formula; symmetry; method; elastic constant C44 [GPa]; Poisson's ratio (Hill average); longitudinal speed of sound in a polycrystal [km/s]; transverse speed of sound in a polycrystal [km/s]; elastic Debye temperature [K]
intermetallic HfAu2Al; No. 194; PET-OMat-S (machine-learned potential); 51.14; 0.341; 3.885; 1.907; 241.0